{"formula": "Co", "sg": "Fm-3m", "xc": "DFT (PBEsol)", "remark": "doubtful", "mean density of states in a window of roughly ±0.4 eV centred on E_F [states/eV per atom]": 1.070}